Calculated properties

the gas-phase dissociation InMe2(NMe3)⁺ → InMe2⁺ + NMe3; ωB97M-V//ωB97X-D3(BJ) (remark: not checked against measurements); dissociation energy at 0 K: 1.59 eV
gas-phase negative ion formation via e⁻ + SiH3O → SiH3⁻ + O, parent molecule: siloxy radical; r2SCAN-D4//ωB97X-D3(BJ) (remark: not checked against measurements); thermochemical threshold energy at 0 K: 3.34 eV
baddeleyite-type HfO2, point defect B_i, charge 0, spin 1/2, about C1 symmetry, nucleus: B with 2 O at 1.48 to 1.50 Å and 3 Hf at 2.36 to 2.74 Å, part of the defect and with the most spin; r2SCAN on HSE06 geometries (remark: this charge is never the stable one); quadrupole coupling eQVzz/h of ¹¹B: -2.14 MHz; net spin on the atom (in its Voronoi cell): 0.417 electrons
β-Si3N4, P_Si–B_Si center, charge -1, spin 1/2, about C1 symmetry, nucleus: B with 4 N at 1.59 to 1.61 Å, part of the defect, 3.04 Å from the atom with the most spin; HSE06 (remark: this charge is never the stable one; in a test radical the isotropic part was over 25% off the all-electron value); isotropic ¹¹B hyperfine coupling a: 64.7 MHz; axial ¹¹B hyperfine coupling b (A∥ = a + 2b): 5.86 MHz
gas-phase formation of Rh(SiCl3)(CO)2 and SiCl4 from RhCl(CO)2 and Si2Cl6 by silylation; r2SCAN-D4//ωB97X-D3(BJ) (remark: not checked against measurements); transition-state enthalpy at 298 K (relative to the separated reactants, singlet path, step 1 of 2): -14.5 kJ/mol
an isolated pair of neutral Cu and Ta atoms, lowest electronic state found, positive if the Ta end is positive; scalar-relativistic r2SCAN; dipole moment (0.35 Å apart): -2.49 D; dipole moment (0.4 Å apart): 1.62 D; dipole moment (0.45 Å apart): 1.23 D; dipole moment (0.5 Å apart): 1.11 D; dipole moment (0.6 Å apart): 4.29 D; dipole moment (0.7 Å apart): 3.73 D
a free-standing (010) film of 5 cation layers cut from brookite (Pbca) TiO2, indexed on a 9.2 × 5.4 × 5.1 Å cell, bare; one-shot HSE06 on r2SCAN+rVV10 orbitals and geometries (remark: not checked against measurements); surface energy (mean of both faces): 0.9 J/m2
clean Ru(0001) surface, surface Ru atom (bonded to 9 Ru, and to Co of the adsorbate; level with the adsorbate-free surface's top heavy atom) beside reacted CoCp(CO)2 (split into C6H5CoO (on Ru) and CO (on Ru)), coverage 0.99 per nm²; PBEsol ΔSCF on r2SCAN+rVV10 geometries (remark: its lab check passed, but had no case like this; other products may be lower); core-level Ru 3d5/2 binding energy (from the Fermi level, calibrated to one measured line): 279.78 eV; core-level Ru 3d5/2 binding-energy shift (relative to the substrate's own line): -0.21 eV
clean TiN(100) versus amorphous SiO2 with a surface OH density of 4.1 per nm², initial uptake of tricarbonyl(1,3-cyclohexadiene)ruthenium with no inhibitor, precursor at 10 Pa; transition-state theory on r2SCAN+rVV10 (no better than guessing on published processes) (remark: this method missed its lab check on sticking probabilities; first steps on ideal surfaces, not a film's selectivity; one patch of a glass that a learned potential made; the limits are for a further step that takes 1 s or no time; the slab has a lower form; this approach missed its lab check on selectivity; uptake on SiO2 may be too low; uptake on TiN(100) may be too high); lower limit of log10 of the uptake rate on TiN(100) over that on SiO2 (150 °C): 3.9; lower limit of log10 of the uptake rate on TiN(100) over that on SiO2 (250 °C): 3.2; lower limit of log10 of the uptake rate on TiN(100) over that on SiO2 (350 °C): 2.7; upper limit of log10 of the uptake rate on TiN(100) over that on SiO2 (150 °C): 11.7; upper limit of log10 of the uptake rate on TiN(100) over that on SiO2 (250 °C): 13.5; upper limit of log10 of the uptake rate on TiN(100) over that on SiO2 (350 °C): 11.9
Cu in Fm-3m, step edge parallel to [011] between (100) terraces, unreconstructed, one layer high, from the vicinal (7 -1 1) surface with terraces 8.8 Å wide; r2SCAN+rVV10 on rescaled PBEsol geometries (remark: rough, as it depends on the slab's thickness; such dipoles came out smaller than the few measured ones); step dipole moment per period (positive if it lowers the work function): 0.043 D
amorphous Al2O3/amorphous SiO2 heterostructure, O vacancy (charge +2; 0.6 Å into the amorphous Al2O3 from the interface; nearest its centre are O at 2.5 Å, Al at 2.6 Å and O at 2.7 Å) in a stack; PBEsol on HSE06 geometries (remark: atoms' shifts narrowly missed their lab check; one small model of the interface); initial-state O 1s binding-energy shift caused by the defect (one atom 2.5 Å from the defect's centre): 1.21 eV; initial-state Al 2p binding-energy shift caused by the defect (one atom 2.6 Å from the defect's centre): 2.00 eV; initial-state O 1s binding-energy shift caused by the defect (one atom 2.7 Å from the defect's centre, the lower in value of 2 sorts there): 1.32 eV; initial-state O 1s binding-energy shift caused by the defect (one atom 2.7 Å from the defect's centre, the higher in value of 2 sorts there): 1.43 eV; initial-state O 1s binding-energy shift caused by the defect (one atom 2.8 Å from the defect's centre, the lower in value of 2 sorts there): 1.22 eV; initial-state O 1s binding-energy shift caused by the defect (one atom 2.8 Å from the defect's centre, the higher in value of 2 sorts there): 1.40 eV
Cu3Al in Pmmn, point defect V_Cu, with the a axis shorter than b; RPBE (remark: the same calculation in r2SCAN missed its lab check on diffusion in compounds); effective formation energy (stoichiometric crystal at 300 °C): 0.88 eV
gaseous Hf(OMe)4, name: tetramethoxohafnium; B2GP-PLYP-D3(BJ)//ωB97X-D3(BJ) (remark: not checked against measurements; the ion is at best metastable); adiabatic electron affinity: -0.82 eV; anion vertical detachment energy: 1.02 eV
Pd2Si in P-62m; PBEsol + defect scattering theory (remark: not checked against measurements; this defect holds the excess only below a site fraction of about 1e-04 at 400 °C; the crystal distorts easily, so it may depend on the cell; a host atom left its site as it relaxed; may depend on the cell's size; another form has nearly the same energy); residual resistivity per at.% of excess Pd (dilute limit, with interstitial Pd as the compensating defect): 155 μΩ cm
2×1-reconstructed clean Ge(001), reaction SnCl4(g) → SnCl3* + Cl* (dissociative adsorption; the two halves go to neighbouring atoms of two dimers in one row) at whichever two nearby dimer atoms give the lowest path (bare Ge and bare Ge), 2.56 nm² cell; r2SCAN+rVV10; length of the new Sn-Ge bond in the product: 2.67 Å; length of the new Cl-Ge bond in the product: 2.21 Å
Mo-terminated A15 Mo3Al(001) / 4 atomic planes of hcp Ru(0001) / Mo-terminated A15 Mo3Al(001) junction, listed from the bottom up, matched at 4:15:4 surface cells, strained by up to 2.3%, each crystal's close-packed rows turned from the last one's by 14° then 14°; PBEsol + Landauer transport (remark: the same calculation in r2SCAN missed its lab check on sharp joins of pure metals; an idealized interface; a layer is distorted or partly rebuilt; a lower structure may exist); specific resistance: 3.41 fΩ m²; mean electron reflection probability: 65.1 %; Landauer conductance per area: 0.1905 ×10¹⁵ S/m²
the reaction NiCl2* → NiCl* + Cl* on Si-terminated NiSi2(111); rev-vdW-DF2 (remark: this method puts whole depositions too far uphill); reaction energy (each species adsorbed separately): -0.89 eV
amorphous GaZnO_x (Ga/Zn = 1/1), O atom (neighbours Ga at 1.83 Å (which has 4 O), Zn at 2.07 Å (4 O), Zn at 2.07 Å (4 O), Zn at 2.08 Å (3 O); 3.25 Å from the defect) at an O vacancy (charge +1; the missing O was bonded to 2 Ga and 1 Zn; nearest metals Ga at 1.5 Å, Ga at 2.0 Å, Zn at 2.1 Å, Ga at 3.3 Å and Ga at 3.4 Å); LAK on r2SCAN geometries (remark: a learned potential made the glass; this form is never the stable one in HSE06); net s spin on the atom (in its PAW sphere): 0.004 electrons; net p spin on the atom (in its PAW sphere): 0.051 electrons
[Fe(CN)5(H2O)]²⁻ in aqueous solution, octahedral, doublet, ligand bound by 5 C; ligand, in any protonation state: cyanide; ωB97M-V/SMD//B3LYP-D4 with no outer waters; lowest Wiberg bond order from Fe to the ligand's C: 0.47; highest Wiberg bond order from Fe to the ligand's C: 0.63; Wiberg bond order from Fe to water: 0.22
an isolated pair of neutral Sc and Au atoms, lowest electronic state found, relative to the separate atoms; scalar-relativistic r2SCAN (remark: not checked against measurements); interaction energy (0.3 Å apart): 9374.1 eV; interaction energy (0.35 Å apart): 6286.2 eV; interaction energy (0.4 Å apart): 4319.8 eV; interaction energy (0.45 Å apart): 3044.7 eV; interaction energy (0.5 Å apart): 2205.4 eV; interaction energy (0.6 Å apart): 1232.8 eV
transition state of the gas-phase protolysis CoCp(CO)2 + HCOOH → Co(HCOO)(CO)2 + CpH, singlet path; ωB97X-D3(BJ); magnitude of the imaginary frequency: 496 cm-1; total Hirshfeld charge on the first reactant's atoms: 0.43 e
a Si dangling bond (backed by three C) with added H near the interface of SiO2 on 4H-SiC(11-20), 0.8 Å into the 4H-SiC from interface 1; HISS (remark: one site in one model; shallow levels aren't counted; a lower structure may be missing); stable charge with the Fermi level at the VBM of 4H-SiC: 1 e; stable charge with the Fermi level at the CBM of 4H-SiC: 0.00 e
Ni2ZnGe in Fm-3m, (001) top surface, current along [110], single crystal with fully diffuse surfaces; r2SCAN + a Boltzmann size-effect model (remark: not checked against measurements; its bulk resistivity comes from a calculation that missed its lab check); thin-film resistivity at 295 K (5 nm thick): 24.8 μΩ cm; thin-film resistivity at 295 K (10 nm thick): 19.6 μΩ cm; thin-film resistivity at 295 K (20 nm thick): 16.8 μΩ cm
AlCpCl2 adsorbed on Al-terminated RuAl(100); detailed balance with unit sticking on optB88-vdW//rev-vdW-DF2 (remark: the same calculation in rev-vdW-DF2 missed its lab check on binding energies); log10 of the desorption rate constant in s⁻¹ (200 °C): -9.0; log10 of the desorption rate constant in s⁻¹ (300 °C): -4.4; log10 of the desorption rate constant in s⁻¹ (400 °C): -1.2